Computed values

formula; space group; system; functional; remark; adsorption energy per N atom (against ½ N2, negative if bound, without zero-point energy) [eV]
cobalt disilicide; Fm-3m; substrate-free layer, 3.07 nm thick, parallel to the (111) plane, 30 atomic layers thick, terminated on each side by Si 0.77 Å above the next Co plane before relaxation, ordered top-side N adsorption at 8.2×10¹⁴ atoms/cm²; r²SCAN; "not checked against measurements; the adsorbed layer is unstable against desorbing as molecules"; 1.27